Simulation summary

Calculations on the band of the bend of OH bonded to Hf (one mode per cell) at the reacting site before the step O-H* + AlMe3 → O-AlMe2* + CH4 on hydroxylated monoclinic HfO2(-111) slab carrying 2.3 bridging and 2.3 terminal OH groups per square nanometer (lateral cell size 1.3 nm²) with r²SCAN+rVV10 (remark: not checked against measurements) yield an out-of-plane IR intensity per cell of 26 km/mol.
With r2SCAN, we obtain for an O atom (bonded to 1 Ga and 2 Zn; 3.37 Å from the defect) at an O vacancy holding one H (charge +1; as H on metal; the missing O was bonded to 1 Ga and 3 Zn; nearest metals Ga at 1.9 Å, Zn at 2.0 Å, Zn at 2.5 Å, Zn at 2.6 Å and Zn at 3.5 Å) in amorphous Ga-Zn-O with Ga:Zn = 1:2 (remark: not checked against measurements; a learned potential made the glass; without the cell's charged background, about 0.2 eV higher per unit of positive charge; with the core hole its sign may differ) an initial-state ΔBE(O 1s) vs. the O mean in the defect-free film of 0.43 eV and a change in the atom's initial-state O 1s binding energy on introducing the defect of 0.06 eV.
With rev-vdW-DF2 on r²SCAN+rVV10 geometries, we obtain for the reaction Ti-O + HCl → Ti-Cl + H-O of one molecule with one Ti-O bond in TiO2 in non-crystalline form (lowest-lying among such bonds considered) (remark: barely checked against measurements; a learned potential made the glass; probably about 0.2 eV too low, to judge by coupled cluster on molecules; the search is unsure in glasses with a metal; the molecule may have easier ways to react; the attacked bond doesn't fully break) a transition state energy E_TS (referenced to the free gas and pristine glass) of 0.44 eV.
With rev-vdW-DF2, we obtain for the band of the antisymmetric N-C stretch of CH3 bonded to N (mixed with the rock of CH3 bonded to N; one mode per cell) at the reacting site after the step SiMe3* → SiMe2* + Me* (earlier: SiMe3(NMe2) dissociates at its bond to NMe2) on clean Ru(0001) surface (lateral cell size 1.0 nm²) (remark: such values missed their lab check in r2SCAN+rVV10; the product may have lower forms) a harm. freq. of 1108 cm⁻¹.